Simulation summary

[PET-OMat-S (machine-learned potential)] tetragonal In2AuCu11Sc2 (I4/mmm): lowest zone-center optical phonon frequency (negative if imaginary) = 58.24 cm^-1
[r²SCAN+D3(BJ)] triclinic C6H14N4O4Te2 (P-1), pressure: 0.5 GPa: lowest zone-center optical phonon frequency (negative if imaginary) = 41.26 cm^-1
[rVV10] triclinic C16Cl8N2 (P-1): lowest zone-center optical phonon frequency (negative if imaginary) = 35.39 cm^-1
[PET-OMat-S (machine-learned potential)] HfTiMoPd (P4mm): lowest zone-center optical phonon frequency (negative if imaginary) = 102.6 cm^-1